Computed values

Q: What does r2SCAN + spin-orbit coupling give for SbAsSe3 in #11 (remark: The undoped crystal's own electrons and holes change the coefficient by 10 μV/K or more up to 10¹⁹ per cm³ at 600 K and up to 10²⁰ at 900 K, and the second set's often at heavier doping and lower temperature too. Those values, of which some even have their sign reversed, hang on the gap, and on giving electrons and holes the same relaxation time. r2SCAN usually makes a gap too narrow. HSE06 gives these bands a gap of 0.54 eV)?
A: The intrinsic carrier density at 300 K is 3.7e+16 per cm³, the intrinsic carrier density at 600 K is 3.7e+18 per cm³ and the intrinsic carrier density at 900 K is 2.7e+19 per cm³.

Q: What does HSE06 + spin-orbit coupling give for BiRhS (bismuth rhodium sulfide) in #198?
A: The intrinsic carrier density at 600 K is 1.6e+17 per cm³ and the intrinsic carrier density at 900 K is 3.5e+18 per cm³.

Task: estimate the HSE06 + spin-orbit coupling result for kesterite AZTS.
Answer: intrinsic carrier density at 900 K 1.5e+15 per cm³

Task: estimate the r2SCAN + spin-orbit coupling result for MgAl2Se4 (magnesium aluminum selenide) in #166.
Answer: intrinsic carrier density at 900 K 2e+15 per cm³

Task: estimate the r2SCAN + spin-orbit coupling result for Zr3Ni2Pd2Sb4 in Pm (remark: The undoped crystal's own electrons and holes change the coefficient by 10 μV/K or more up to 10²¹ per cm³ at 300 K, up to 10²¹ at 600 K and up to 10²¹ at 900 K, and the second set's often at heavier doping and lower temperature too. Those values, of which some even have their sign reversed, hang on the overlap, and on giving electrons and holes the same relaxation time. HSE06 gives these bands no gap).
Answer: intrinsic carrier density at 300 K 6.3e+20 per cm³, intrinsic carrier density at 600 K 7.6e+20 per cm³ and intrinsic carrier density at 900 K 9.7e+20 per cm³

Q: What does r2SCAN + spin-orbit coupling give for Ag8Te3Se in #1 (remark: The undoped crystal's own electrons and holes change the coefficient by 10 μV/K or more up to 10¹⁹ per cm³ at 600 K and up to 10²⁰ at 900 K, and the second set's often at heavier doping and lower temperature too. Those values, of which some even have their sign reversed, hang on the gap, and on giving electrons and holes the same relaxation time. r2SCAN usually makes a gap too narrow. HSE06 gives these bands a gap of 0.56 eV)?
A: The intrinsic carrier density at 300 K is 4.3e+16 per cm³, the intrinsic carrier density at 600 K is 2.2e+18 per cm³ and the intrinsic carrier density at 900 K is 1e+19 per cm³.

Q: What does r2SCAN + spin-orbit coupling give for CuSnSbSe3 in #11 (remark: The undoped crystal's own electrons and holes change the coefficient by 10 μV/K or more up to 10¹⁹ per cm³ at 600 K and up to 10²⁰ at 900 K, and the second set's often at heavier doping and lower temperature too. Those values, of which some even have their sign reversed, hang on the gap, and on giving electrons and holes the same relaxation time. r2SCAN usually makes a gap too narrow. HSE06 gives these bands a gap of 0.66 eV)?
A: The intrinsic carrier density at 300 K is 8.9e+15 per cm³, the intrinsic carrier density at 600 K is 1.9e+18 per cm³ and the intrinsic carrier density at 900 K is 1.5e+19 per cm³.

Q: What does HSE06 + spin-orbit coupling give for HfIr3B4 (hafnium iridium boride) in #176?
A: The intrinsic carrier density at 300 K is 2e+21 per cm³, the intrinsic carrier density at 600 K is 2.1e+21 per cm³ and the intrinsic carrier density at 900 K is 2.2e+21 per cm³.